DFT results

TASK on r²SCAN geometries run on heavily Mg-doped GaAlAs2 (P-4m2) with 6.25% substitution on the Ga sublattice (6.8×10²⁰ cm⁻³), ordered alloy, periodic array of neutral dopants, at the undoped r2SCAN lattice, no spin-orbit coupling (remark: not checked against measurements) finished: change in energy on doping of the lowest level arising from the conduction band edge splitting = 0.036 eV, CB-edge spectral weight in the lowest split level = 49 %, energy of the second-lowest split conduction-band-edge level in the doped crystal relative to the undoped edge = 0.099 eV, CB-edge spectral weight in the 2nd-lowest split level = 29 %, shift of the third-lowest component of the split CBM relative to the undoped CBM = 0.602 eV, spectral weight of the third-lowest level into which the conduction band edge splits = 10 %
TASK on r²SCAN+rVV10 geometries run on Ti-doped 2H-MoTe2 (P63/mmc) with 4.17% of Mo sites substituted (5.4×10²⁰ cm⁻³), bulk layered crystal, periodic array of neutral dopants, at the undoped r2SCAN+rVV10 lattice, site symmetry mm2, no spin-orbit coupling (remark: not checked against measurements; another form is close in energy, and other methods may prefer it) finished: energy change from undoped to doped crystal for the lowest majority-spin sublevel of the conduction band minimum = -0.331 eV, percentage spectral weight in the lowest-lying majority-spin level of the split conduction band bottom = 7 %, doping-induced shift of the second-lowest majority-spin CBM sublevel = -0.035 eV, share of spectral weight in the second-lowest sublevel of the split CBM, majority spin = 31 %, majority-spin shift of the third-lowest conduction-band-edge sublevel upon doping = 0.012 eV, spectral weight of the third-lowest CBM-derived level (majority spin) = 37 %